WC gives Hf3Ti2W [Cmmm, no. 65] (remark: doubtful: the cell and its end members may not have kept one structure) an excess enthalpy over a mechanical mixture of Cmmm Ti5W and Cmmm Hf5W of 39.80 meV per atom.